Calculated properties

- TiVSn intermetallic [I4/mmm], (001)-oriented surface, t_film = 7.1 Å: HSE12s density of states N(E) averaged over approximately EF ± 0.2 eV 0.525 states/eV per atom
- tantalum niobium chromium nitride (Ta2Nb2CrN5) [I4mm], (110)-oriented surface, t_film = 4.3 Å: PBEsol (remark: not the ground state) density of states N(E) averaged over approximately EF ± 0.2 eV 0.547 states/eV per atom, spin polarization near EF -0.60 %, maximum local spin moment 1.101 μ_B
- SrRuSi3 [I4mm]: HSE06 density of states N(E) averaged over approximately EF ± 0.2 eV 0.377 states/eV per atom
- PdCu3 intermetallic, (100)-oriented film, roughly 7 Å in thickness, outermost Cu sites occupied by Li: HSE06 density of states N(E) averaged over approximately EF ± 0.2 eV 0.277 states/eV per atom
- PtCu4Ga intermetallic [P-3m1]: SG4 density of states N(E) averaged over approximately EF ± 0.2 eV 0.340 states/eV per atom
- Ti4MoCo3 intermetallic [P4/mmm], (110)-oriented surface, t_film = 4.3 Å: r2SCAN (remark: doubtful) density of states N(E) averaged over approximately EF ± 0.2 eV 0.940 states/eV per atom
- NbPd2 [I4/mmm], (110) surface, 9.4 Å film: optB88-vdW density of states N(E) averaged over approximately EF ± 0.2 eV 0.827 states/eV per atom
- Ta2Pd3 intermetallic [I4/mmm]: r2SCAN density of states N(E) averaged over approximately EF ± 0.2 eV 0.636 states/eV per atom
- titanium arsenide (Ti2As) [I4/mmm]: HSE06 density of states N(E) averaged over approximately EF ± 0.2 eV 0.427 states/eV per atom
- Ir3Pt [P4/mmm], (110) surface, 5.8 Å film: PBEsol density of states N(E) averaged over approximately EF ± 0.2 eV 1.293 states/eV per atom
- IrRh2Pt intermetallic [P4/mmm], (110)-oriented surface, t_film = 9.6 Å: r2SCAN density of states N(E) averaged over approximately EF ± 0.2 eV 1.360 states/eV per atom
- NiSn3 [P63/m], (0001) surface, 7.9 Å film: BLYP (remark: doubtful) density of states N(E) averaged over approximately EF ± 0.2 eV 0.571 states/eV per atom
- Sc3CP [Cmcm]: HSE06 density of states N(E) averaged over approximately EF ± 0.2 eV 0.508 states/eV per atom
- SrAu2P [I-4m2], (100) surface, 4.3 Å film: BEEF-vdW density of states N(E) averaged over approximately EF ± 0.2 eV 0.603 states/eV per atom
- 4H hexagonal silver(10-11) surface, t_film = 9.0 Å: r²SCAN+D3(BJ) density of states N(E) averaged over approximately EF ± 0.2 eV 0.289 states/eV per atom
- FeIrPt6 [I4/mmm], (100) surface, 5.8 Å film: HISS density of states N(E) averaged over approximately EF ± 0.2 eV 0.472 states/eV per atom, spin polarization near EF -31.47 %, maximum local spin moment 3.769 μ_B